Calculations on a chlorine-for-nitrogen substitution (Cl_N) (site 3 of 4) in Ta3W3C2N4 in P3m1, trigonal (1 in 16) with HSE06 yield an average DOS within approximately ±0.4 eV of the Fermi level of 0.192 states/eV per atom.